Formula & Symmetry & Case & Theory & Density of states within about 0.2 eV of the Fermi level [states/eV per atom] & Mean in-plane stress, positive in tension [GPa] \\
\hline
Au2AgIn2Sn & P-4m2 & -1.5% biaxial strain in the (001) plane & r²SCAN & 0.334 & -0.598 \\